Simulation summary

ordered InAs0.25Sb0.75 (P-4m2, No. 115), at 1 GPa | DFT-PBE | volumetric change: -2.345 %
Mo3ReS8 (P-6m2, No. 187), at 1.5 GPa | r2SCAN+D3(BJ) | volumetric change: -2.911 %
Hf2ZrMoN4 (P4mm, No. 99), at 4 GPa | DFT-r2SCAN | volumetric change: -1.474 %
TaCr5N6 (P-6m2, No. 187), at 6 GPa | DFT-PBE | volumetric change: -1.710 %
Ni3Cu4 (I4/mmm, No. 139), at 8 GPa | DFT-PBEsol | volumetric change: -3.756 %
Sc3InAl2N6 (P3m1, No. 156), at 4 GPa | DFT-PBEsol | volumetric change: -1.750 %
ordered Ge0.5Si0.5C (R3m, No. 160), at 4.5 GPa | PBE+D3(BJ) | volumetric change: -23.54 %
LiYZn6P5 (I4mm, No. 107), at 1.5 GPa | PBE+D3(BJ) | volumetric change: -2.885 %